Task: estimate the PBEsol on r2SCAN+rVV10 geometries result for a free-standing (0001) La2O3 slab (hexagonal, P-3m1) comprising 6 cation layers (Miller indices for a 3.9 × 3.9 × 6.1 Å cell, 2×2 supercell, unpassivated, 2 Sr_La + 1 V_O per 53 Å² cell, dopants in the subsurface cation layer) (remark: not checked against measurements).
Answer: solution energy (taking up rock-salt SrO and giving off hexagonal La2O3) 0.604 eV per Sr and change in the vacuum level difference across the slab relative to the undoped slab (surface closer to the dopants minus surface farther away) 0.17 eV

Task: estimate the r2SCAN on r2SCAN+rVV10 geometries result for a free-standing (111) film of 6 cation layers cut from monoclinic (P21/c) ZrO2 (bare, doped with 1 Sr for Zr and 1 O vacancy per 49 Å² cell, dopants in the second cation layer) (remark: not checked against measurements; includes a lasting rearrangement of the host).
Answer: dissolution energy of rocksalt SrO with displaced host cations forming monoclinic ZrO2 0.152 eV per Sr and change in the vacuum level difference across the slab relative to the undoped slab (surface closer to the dopants minus surface farther away) -0.52 eV